DFT results

[DFT-PBEsol] clinoenstatite-type magnesium metagermanate(001) surface, film thickness 5.1 Å: slab thickness between the outermost nuclei = 4.359 angstrom
[PET-OMat-S (machine-learned potential)] N3 Ta1 W2(11-20) surface (No. 187), film thickness 8.7 Å: surface energy per unit area = 1.87 J/m^2